Calculated properties

Crystal; Space group; Functional; Magnetic moment per atom [μB/atom]
Ba6AgN3; P-1; r²SCAN+rVV10; 0.00